{"compound": "Pb3GeHg2Te6", "space_group": "No. 65", "method": "MACE-MPA-0 (machine-learned potential)", "cell volume per atom [Å³/atom]": 32.3}
{"compound": "LiBGeS4", "space_group": "No. 82", "method": "MS0", "cell volume per atom [Å³/atom]": 18.9}